Within LDA, Ga substituting for Ti in CaTi2O4 in Cmcm (1 in 12) is found to have an electronic density of states near the Fermi level (within about 0.4 eV) of 0.415 states/eV per atom.
1T-NbS2 in P-3m1 was studied in r2SCAN+rVV10, where its electronic density of states near the Fermi level (within about 0.4 eV) equals 0.514 states/eV per atom.
A neutral Sn vacancy in La5Ag2Sn in I4/mcm (32-atom cell) was studied in HSE06, where its electronic density of states near the Fermi level (within about 0.4 eV) equals 0.953 states/eV per atom.
Within r2SCAN, Rb2PdSSe in Imm2, #44 (remark: doubtful) is found to have a directional harmonic mean hole mass ⟨1/m_h*⟩⁻¹ of 1.211 mₑ.
Ni4Zn in I4/m was studied in HSE06, where its electronic density of states near the Fermi level (within about 0.2 eV) equals 0.399 states/eV per atom, its spin polarisation near the Fermi level equals -44.96 % and its maximum spin magnetic moment on a single atom equals 0.739 Bohr magnetons.
Within mBEEF, GaGe2Sb in I-42d, #122 is found to have an electronic density of states near the Fermi level (within about 0.4 eV) of 0.042 states/eV per atom.
Sc2AgSi2 (scandium silver silicide) in P4/mbm, #127 was studied in PBEsol, where its electronic density of states near the Fermi level (within about 0.4 eV) equals 0.492 states/eV per atom.
Pt3Au intermetallic in C2/m, #12 was studied in SG4, where its electronic density of states near the Fermi level (within about 0.4 eV) equals 1.166 states/eV per atom.
Within HSE06, RbAuSeS2 in C2/c is found to have a computed bandgap energy of 2.63 eV.
The (0001) facet of Ag3Te (silver telluride) in P6_3/mmc, #194 (7.1 Å thick layer) was studied in PBEsol, where its workfunction equals 4.48 eV.
Within PBEsol, Pb2Sn2SeTe3 in C2/m is found to have a V/N of 30.9 Å3/atom.
Within PBEsol, the Sb_Pb defect in Y3PbC (yttrium lead carbide) in Pm-3m, #221 (substitution level 1/8) is found to have a ΔE_sub of -0.44 eV.
The Hf_Sn defect in L12 Ni3Sn in Pm-3m, #221 (substitution level 1/8) was studied in PET-OMAD-S (machine-learned potential), where its ΔE_sub equals -1.05 eV.
SrTcO3 (strontium technetium oxide) in C2/m, #12 was studied in r2SCAN, where its lattice parameter along the a axis equals 12.62 Å, its cell parameter along the b axis equals 5.784 Å, its unit-cell edge length c equals 4.251 Å, its ρ equals 5.162 g cm⁻³, its average nearest-neighbour interatomic distance equals 2.012 Å and its ∠(a, c) of the conventional cell equals 104.4 °.
The (11-20) facet of BaReF6 (barium rhenium fluoride) in R-3m, #166 (3.7 Å thick layer) was studied in r2SCAN+rVV10, where its conduction band minimum below the vacuum level equals 3.22 eV.
Within HSE06, Hf3C (hafnium carbide) in P6_322, #182 (remark: doubtful: it includes the strain energy of another functional's geometry) is found to have a formation energy from the elements of -0.49 eV/atom.
Mg2GaPN4 in Pmn2_1, #31 was studied in PBEsol, where its computed largest eigenvalue gap in the neighborhood of the Fermi level equals 2.538 eV and its computed energy gap between occupied and unoccupied states equals 2.538 eV.
Within PBEsol, the (110) facet of Ru2NiAl2 intermetallic in I4mm, #107 (8.3 Å thick layer) is found to have an electronic density of states near the Fermi level (within about 0.2 eV) of 1.017 states/eV per atom.
The neutral O_i defect in MgSnO2 (magnesium tin oxide) in Aem2, #39 (32-atom supercell) was studied in r2SCAN, where its computed largest eigenvalue gap in the neighborhood of the Fermi level equals 0.495 eV and its computed energy gap between occupied and unoccupied states equals 0.461 eV.
Within r2SCAN, Ta2CrFe2Ru in C2/m (remark: doubtful) is found to have a V/N of 14.2 Å3/atom.
Within mBEEF, the Ta_Cr defect in CrAuSe4 (chromium gold selenide) in P2/m, #10 (substitution level 1/4) (remark: doubtful: it includes the strain energy of another functional's geometry) is found to have a ΔE_sub of 0.82 eV.
Within r2SCAN, the (101) surface of WMo4Si3 in I4/mcm (6.6 Å film) is found to have an electronic density of states near the Fermi level (within about 0.2 eV) of 0.759 states/eV per atom.
A (10-10) film of La3Pt2NiSn3 intermetallic (≈13-Å-thick layer with the outermost La substituted by Lu, indices in the ordered crystal's lattice basis) was studied in HISS, where its electronic density of states near the Fermi level (within about 0.2 eV) equals 0.390 states/eV per atom.
Within HSEsol, the (010) facet of TaNi4Ga intermetallic in C2/m, #12 (15.5 Å thick layer) (remark: doubtful: it includes the strain energy of another functional's geometry) is found to have an E_surf of 2.62 J/m^2.
Within r2SCAN, the Fe_Ti defect in Sn2TiO4 (tin titanium oxide) in P4_2/mbc, #135 (substitution level 1/4) is found to have a lattice parameter along the a axis of 8.446 Å, a unit-cell edge length c of 5.963 Å, a mean distance between the dopant and its 6 nearest neighbours of 2.035 Å and a volumetric strain based on volume per atom of -1.375 %.
Ti5Al3 intermetallic in Fmmm, #69 was studied in r2SCAN, where its electronic density of states near the Fermi level (within about 0.4 eV) equals 1.044 states/eV per atom.
MnReFe4Al6 intermetallic in C2/m, #12 was studied in PBEsol (remark: doubtful: the cell and its end members may not have kept one structure), where its mixing energy relative to MnFe2Al3 and ReFe2Al3 in the Cmmm structure equals 6.634 meV per atom.
Within r2SCAN, the (110) AuGeP2 surface in I-42d, #122 (3.9 Å thick layer) is found to have an average nearest-neighbour interatomic distance of 2.273 Å, a slab thickness between the outermost nuclei of 2.505 Å and a shortest interatomic distance of 2.244 Å.
Within HSE06, Mg2SbAsTe4Br2 in Cm, #8 is found to have a ρ of 4.807 g cm⁻³, an average nearest-neighbour interatomic distance of 2.737 Å, a lattice parameter along the a axis of 14.34 Å, a cell parameter along the b axis of 4.057 Å, a unit-cell edge length c of 10.88 Å and a ∠(a, c) of the conventional cell of 91.82 °.
Within HSE06, the (11-20) surface of Rb2K2BeAs2 in R-3m (14.2 Å film) is found to have an E_surf of 0.30 J/m^2.
Within r2SCAN+SOC, the (100) surface of Zn2In3 in P4/mbm (3.6 Å film) (remark: doubtful) is found to have an electronic density of states near the Fermi level (within about 0.2 eV) of 0.652 states/eV per atom.
Within r2SCAN, Cr3Mo3Ge2 in R32 is found to have a computed bandgap energy of 0.00 eV.